1. orthorhombic hafnia (HfO2) (Pnma), constrained to the TiO2 lattice: GGA-PBE (remark: doubtful) mh* (harmonic average over directions) 2.879 m₀
2. monoclinic Al3As2Sb (Cm), +2% (001) biaxial strain: GGA-PBEsol mh* (harmonic average over directions) 0.201 m₀, strain energy per atom 6.692 meV/atom, ⟨σ∥⟩ (tension positive) 2.141 GPa
3. Cd4Zn2Se3Te3 (Cm): PBE+D3 mh* (harmonic average over directions) 0.157 m₀
4. orthorhombic BiLiTeO6 (Imma), +1.5% (001) biaxial strain: r²SCAN mh* (harmonic average over directions) 2.892 m₀, strain energy per atom 4.055 meV/atom, ⟨σ∥⟩ (tension positive) 2.750 GPa
5. cubic RbCsO (F-43m), -1% (001) biaxial strain: GGA-PBEsol (remark: doubtful) mh* (harmonic average over directions) 2.256 m₀
6. trigonal Zn2Cd2S3Se (P3m1): LDA mh* (harmonic average over directions) 0.315 m₀
7. cubic perovskite BTO: GLLB-SC (remark: doubtful) mh* (harmonic average over directions) 0.735 m₀
8. orthorhombic Cu2CsI3 (Cmcm): GGA-PBEsol mh* (harmonic average over directions) 1.123 m₀
9. B2AlGaO6 (R-3), at 15 GPa: GGA-PBE mh* (harmonic average over directions) 1.374 m₀
10. rhombohedral AlGa2In2P5 (R3m), at 1.5 GPa: GGA-PBE mh* (harmonic average over directions) 0.215 m₀
11. orthorhombic TiZrSn2O6 (Pmm2), uniaxial strain ∥ [001]: +3%, transverse dimensions constant: GGA-PBE (remark: doubtful) mh* (harmonic average over directions) 0.600 m₀
12. KNaCl2 (P-3m1), +1.5% biaxial strain in the (0001) plane: TASK mh* (harmonic average over directions) 2.095 m₀
13. monoclinic GaBAl4N6 (Cm): LAK mh* (harmonic average over directions) 0.819 m₀
14. monoclinic Mo2W2S7Se (Pm), -2.4% (001) biaxial strain: PBE+D3(BJ) mh* (harmonic average over directions) 0.859 m₀, strain energy per atom 19.31 meV/atom, ⟨σ∥⟩ (tension positive) -7.420 GPa
15. SrSnO2 (P4mm): LDA mh* (harmonic average over directions) 0.673 m₀
16. monoclinic SnMg2GeN4 (Pc): mBJ mh* (harmonic average over directions) 0.783 m₀
17. c-boron nitride, at 3 GPa: MS2 mh* (harmonic average over directions) 0.522 m₀
18. Ba3ZrHf2O9 (P4/mmm): GGA-PBEsol (remark: doubtful) mh* (harmonic average over directions) 1.158 m₀
19. monoclinic Y2SiGeO7 (Cm): GGA-PBE mh* (harmonic average over directions) 2.982 m₀
20. KAgO (I4/mmm): GGA-PBEsol mh* (harmonic average over directions) 3.018 m₀
21. orthorhombic Zr2SnBaO6 (Pmm2): r²SCAN (remark: doubtful) mh* (harmonic average over directions) 2.442 m₀
22. tetragonal ZrHfCa2O6 (P4/mmm): LDA (remark: doubtful) mh* (harmonic average over directions) 1.232 m₀
23. monoclinic InSc2Y3N6 (P2/m): PW91 mh* (harmonic average over directions) 0.479 m₀
24. CaB2PtO6 (R-3), +0.5% biaxial strain in the (10-10) plane: SCAN (remark: doubtful) mh* (harmonic average over directions) 2.159 m₀
25. monoclinic ZrSi5Ge6 (C2): GGA-PBE (remark: doubtful) mh* (harmonic average over directions) 0.570 m₀
26. monoclinic Sn2CaBaO6 (Pm): RPBE (remark: doubtful) mh* (harmonic average over directions) 1.157 m₀
27. rhombohedral Al2In2P3As (R3m), -1.2% (0001) biaxial strain: RPBE mh* (harmonic average over directions) 0.243 m₀
28. monoclinic ordered Ga0.5Al1.5O3 (Pm): GGA-PBEsol (remark: doubtful) mh* (harmonic average over directions) 2.333 m₀
29. tetragonal TiSiC2 (P-4m2): LDA mh* (harmonic average over directions) 1.149 m₀
30. monoclinic AlScSi2O7 (C2): GGA-PBEsol mh* (harmonic average over directions) 2.517 m₀
31. hexagonal ZrSiC2 (P6_3mc): GGA-PBE mh* (harmonic average over directions) 0.703 m₀
32. Li2ZrMoO6 (R3), at 2.5 GPa: GGA-PBEsol mh* (harmonic average over directions) 2.009 m₀